Computed values

r2SCAN + spin-orbit coupling run on monoclinic RhAs₂ (rhodium diarsenide) (P2₁/c) (remark: The undoped crystal's own electrons and holes change the coefficient by 10 μV/K or more up to 10¹⁹ per cm³ at 600 K and up to 10²⁰ at 900 K, and the second set's often at heavier doping and lower temperature too. Those values hang on the gap, and on giving electrons and holes the same relaxation time. r2SCAN usually makes a gap too narrow. HSE06 gives these bands a gap of 0.68 eV) finished: undoped Seebeck coefficient (best conducting, 300 K) = 271 μV/K, undoped Seebeck coefficient (best conducting, 600 K) = 198 μV/K, undoped Seebeck coefficient (best conducting, 900 K) = 125 μV/K, undoped Seebeck coefficient (second, 300 K) = -416 μV/K, undoped Seebeck coefficient (second, 600 K) = -20 μV/K, undoped Seebeck coefficient (second, 900 K) = 23 μV/K